Calculated properties

As dangling bond (backed by one Al, one Ga and one In) with Se in place of the As near the interface of Al2O3 on As-terminated In0.5Ga0.5As(001), 1.1 Å into the In0.5Ga0.5As from interface 1, the upper As-terminated (001) face of In0.5Ga0.5As against Al2O3 by r²SCAN (remark: one site in one model; not checked against measurements) → passivation reaction energy (negative if exothermic) exchanging atoms with trigonal Se and grey As (Fermi level at mid-gap of In0.5Ga0.5As) -1.08 eV